Simulation summary

TM predicts that tetragonal neodymium iridium phosphide NdIrP (space group I41md, No. 109) has an atomic volume of 19.3 A^3/atom.
GGA-PBEsol predicts that a (0 0 1)-oriented surface of monoclinic zirconium iridium phosphide Zr2IrP (space group P21/m, No. 11) (7.1 Å slab) has a surface energy σ of 1.92 J m⁻².
HSE06 hybrid DFT gives monoclinic Pd2NiAu3Sn6 intermetallic (space group C2/m, No. 12) a calculated E_gap of 0.00 eV.
AM05 predicts that NiAs-type AlAs (space group P63/mmc) has a density of states N(E) averaged over approximately EF ± 0.4 eV of 0.228 states/eV per atom.
r2SCAN meta-GGA predicts that a (0 0 1)-oriented surface of monoclinic scandium chromium carbide Sc2CrC2 (space group C2/m, No. 12) (11.0 Å slab) has a vacuum work function of 3.24 eV.
GGA-PBEsol gives neutral hydrogen at an interstitial site (H_i) in hexagonal calcium platinum boride CaPt3B (space group P-6m2, No. 187) (30 atoms/cell) a density of states N(E) averaged over approximately EF ± 0.4 eV of 0.239 states/eV per atom.
r2SCAN+D3(BJ)-ATM predicts that a neutral bromine vacancy (VBr) (3-fold site) in tetragonal Br5Cs2ITh (space group I4mm, No. 107) (vs. pure elements, 36 atoms/cell) has an energy of formation of 4.31 eV.
HSE06 hybrid DFT gives orthorhombic barium calcium oxide BaCaO2 (space group Pnma, No. 62) a ΔEf of -2.72 eV atom⁻¹.
HSE06 hybrid DFT gives a neutral Ba interstitial in BaAlGe (space group P63/mmc) (48-atom cell) a density of states N(E) averaged over approximately EF ± 0.4 eV of 0.344 states/eV per atom.
HSE06 hybrid DFT predicts that triclinic Al2As2ORb2 (space group P-1, No. 2) has an atomic volume of 24.4 A^3/atom.
optB86b-vdW predicts that a (1 1 0)-oriented surface of cubic ScHfRhCo intermetallic (space group F-43m, No. 216) (6.7 Å slab) has a magnetic moment per atom of 0.00 μB/atom.
r2SCAN+D3(BJ) predicts that an isolated sheet of 16H polytype of CdI2 (space group P63mc, No. 186) (1L) has a cleavage energy of 0.19 J m⁻².
HSE12s gives neutral antisite zinc on the platinum sublattice (ZnPt) (4-fold site) in tetragonal Ba2Pt3PdZn4 intermetallic (space group P-4m2, No. 115) (30 atoms/cell) a density of states N(E) averaged over approximately EF ± 0.4 eV of 0.300 states/eV per atom.
r2SCAN meta-GGA predicts that a (0 0 1)-oriented surface of tetragonal zirconium nickel germanide ZrNi2Ge3 (space group I4/mmm, No. 139) (11.9 Å slab) has a surface energy σ of 1.33 J m⁻².
r2SCAN meta-GGA gives a (0001) surface slab of Fe (t ≈ 8 Å, outermost Fe atoms replaced with In) (remark: doubtful) a vacuum work function of 2.72 eV.
MACE-MPA-0 (machine-learned potential) predicts that gallium replacing indium (GaIn) in cubic Gd4RhIn intermetallic (space group F-43m, No. 216) (site fraction 1/4) has a ΔE_sub of 0.02 eV.
HSE06 hybrid DFT predicts that monoclinic Zn4Ga6Al5In intermetallic (space group C2/m, No. 12) (remark: doubtful: it includes the strain energy of another functional's geometry) has an energy of mixing ΔE_mix (reference states: Zn2Ga3Al3 and Zn2Ga3In3, both in space group Immm) of 22.90 meV atom⁻¹.
GGA-PBEsol predicts that trigonal C2SiTi (space group P3m1, No. 156) (remark: doubtful) has an electron band mass of 0.26 m_e.
PBEsol+DMFT predicts that neutral antisite hafnium on the niobium sublattice (HfNb) in orthorhombic hafnium niobium iridium oxide HfNb2IrO8 (space group Cmmm, No. 65) (24 atoms/cell) has a largest paramagnetic-state d-shell local moment at long times of 0.139 Bohr magnetons and a largest equal-time local magnetic moment of any d shell of 1.417 Bohr magnetons.
GGA-PBEsol gives the (100) surface of CaMnNiP2 (space group I-4m2) (7.5 Å film) a density of states N(E) averaged over approximately EF ± 0.2 eV of 0.624 states/eV per atom, a spin polarisation in the vicinity of the Fermi level of -12.56 % and a largest atomic spin magnetic moment of 2.560 Bohr magnetons.
r2SCAN meta-GGA predicts that Ti5Ta3C4 (space group Cm) has a length of lattice vector a of 10.54 Å, a unit cell dimension b of 6.127 Å and a c of 6.096 Å.
SCAN predicts that an isolated sheet of monoclinic HfSSe3Zr (space group Cm, No. 8) (1L) has an ionization potential (IP) of 6.03 eV.
GGA-PBEsol predicts that a (11-20)-oriented surface of trigonal CoAu3Al6 intermetallic (space group P3m1, No. 156) (6.3 Å slab) has a vacuum work function of 4.68 eV.
r2SCAN+rVV10 predicts that Pb substituting for Ge in stannite Cu2ZnGeS4 (space group I-42m) (1 in 4) (remark: doubtful: it includes the strain energy of another functional's geometry) has a ΔE_sub of 1.02 eV.